Calculated properties

compound  space group  case  theory  remark  result
gaseous CoMe(CO)3⁻  -  doublet, anion of: tricarbonyl(methyl)cobalt  ωB97X-D3(BJ)  -  ZPE correction 1.574 eV
monoclinic zirconium(IV) oxide  P21/c  C_O-V_O complex, charge +1, spin 1/2, on the O site with 4 Zr at a mean 2.21 Å and the O site with 3 Zr at a mean 2.09 Å, about C1 symmetry, nucleus: Zr with 6 O at 2.06 to 2.32 Å and 1 C at 2.39 Å, 2.39 Å from the atom with the most spin  HSE06  this charge is never the stable one; the sign means little, as η is near 1  C_Q(⁹¹Zr) 26.7 MHz; η_EFG 0.92